Calculations on Ir8Ni3 (C2/m) with optB88-vdW yield a density of states within about 0.4 eV of the Fermi level of 1.208 states/eV per atom.
Calculations on Mg2In3MnS8 (R-3m) with HLE17 yield a density of states within about 0.4 eV of the Fermi level of 0.165 states/eV per atom, a spin polarisation near the Fermi level of 94.30 % and a largest spin moment on one atom of 4.235 μB.
Calculations on YSe5 (Cmcm) with optB88-vdW yield a density of states within about 0.4 eV of the Fermi level of 0.494 states/eV per atom.
Calculations on Ti3TaAl2N2 (P-3m1) (-1.5% strain along the [11-20] axis, no transverse cell relaxation) with MS1 yield a density of states within about 0.4 eV of the Fermi level of 0.352 states/eV per atom.
With GGA-PBEsol, we obtain for LaY2O4 (Cmcm) (remark: doubtful: the average over energy may be far from the value at the Fermi level itself, and can even change the other way) a density of states within about 0.4 eV of the Fermi level of 0.241 states/eV per atom.
With GGA-PBEsol, we obtain for Nb3Co4Ge2Si2 (Immm) a density of states within about 0.4 eV of the Fermi level of 0.630 states/eV per atom, a shear modulus (Hill average) of 115.2 GPa, a Young's modulus (Hill average) of 294.4 GPa, a Poisson's ratio (Hill average) of 0.278, a longitudinal speed of sound in a polycrystal of 6.747 km/s and a transverse speed of sound in a polycrystal of 3.742 km/s.
With GGA-PBEsol, we obtain for Hf6TiMnPd4 (I4mm) (remark: not the ground state) a density of states within about 0.4 eV of the Fermi level of 0.809 states/eV per atom, a spin polarisation near the Fermi level of 9.85 % and a largest spin moment on one atom of 3.087 μB.
Calculations on Pt5Al6 (Immm) with AM05 yield a density of states within about 0.4 eV of the Fermi level of 0.312 states/eV per atom.